{"compound": "HfF₄(100) with one added HfF₄ unit", "system": "ligand transfer F* + AlCl(CH3)2 → Cl* + AlF(CH3)2, which hands Cl to the added Hf atom (originally bonded to 6 F), A = 1.52 nm² per surface cell", "method": "r2SCAN+rVV10", "ΔZPE of activation from the adsorbed state [eV]": 0.00, "zero-point contribution to the energy of the transition state above the separated reactants [eV]": 0.05, "zero-point correction to the adsorption energy before reaction [eV]": 0.06, "ΔE_ZPE for the reaction, from isolated reactants to isolated products [eV]": 0.00}
{"compound": "cubic Cu", "space_group": "Fm3̄m", "system": "isolated 1.14 nm thick (110) slab, at 300 K, for charge transport in the [001] direction in a slab of 9 atomic planes", "method": "r²SCAN", "remark": "not checked against measurements", "ballistic conductance divided by width (Gb/W) [G₀/nm]": 14.1, "Sharvin conductance per unit area [×10¹⁵ S/m²]": 0.963, "(G_bal/A)/(G_bal/A)_bulk": 0.870, "conductivity relative to bulk at the same constant relaxation time": 0.786}